Computed values

Calculations on tetragonal BaTiO₃ (BTO) (P4mm, tetragonal) (tetragonal perovskite, pulled along [111] with every other stress component zero) with GGA-PBEsol (remark: the same calculation in r2SCAN missed its lab check; in r2SCAN the structure is unstable, or nearly so, even before it's strained; earlier instabilities weren't tested) yield a theoretical tensile strength, taken at the first true-stress peak of 13.6 GPa.
Calculations on an ordered alloy with Al substituting for 1 of 16 Ge atoms in Ge (germanium) (Fd-3m, cubic) (neutral Ge₁₅Al supercell, space group F-43m, uniaxial tension along [111], all other stress components relaxed) with r2SCAN meta-GGA (remark: not checked against measurements; earlier instabilities weren't tested) yield a theoretical tensile strength, taken at the first true-stress peak of 15.0 GPa, a nominal tensile strain at the stress maximum of 18.6 % and a relative change in theoretical tensile strength σth vs. the pure host of 2.8 %.
With r2SCAN meta-GGA, we obtain for IrSi (Pnma) (MnP-type structure, axes b < a < c, in tension along [010], other stresses relaxed) (remark: this method missed its lab check; in r2SCAN an instability sets in before the peak) a theoretical tensile strength, taken at the first true-stress peak of 24.2 GPa and an ideal strength to Young's modulus ratio of 0.250.
Calculations on Ga2O3 (R-3c) (corundum-type structure, in tension along [0001], other stresses relaxed) with r2SCAN meta-GGA (remark: this method missed its lab check; in r2SCAN an instability sets in before the peak) yield a theoretical tensile strength, taken at the first true-stress peak of 49.3 GPa and an ideal strength to Young's modulus ratio of 0.155.
With r2SCAN meta-GGA, we obtain for hexagonal Be (beryllium) (P6₃/mmc, hexagonal) (stretched along [2-1-10], otherwise unconstrained) (remark: this method missed its lab check) a theoretical tensile strength, taken at the first true-stress peak of 21.7 GPa and an ideal strength to Young's modulus ratio of 0.067.
Calculations on Nb (Im-3m) (in tension along [111], other stresses relaxed) with RPBE (remark: the same calculation in r2SCAN missed its lab check; in r2SCAN an instability sets in before the peak) yield a theoretical tensile strength, taken at the first true-stress peak of 26.0 GPa.
Calculations on trigonal SnS₂ (tin(IV) sulfide) (P-3m1, trigonal) (1T polytype, uniaxial tension along [2-1-10], all other stress components relaxed) with optB88-vdW (remark: the same calculation in r2SCAN+rVV10 missed its lab check; in r2SCAN+rVV10 an instability sets in before the peak) yield a theoretical tensile strength, taken at the first true-stress peak of 10.3 GPa.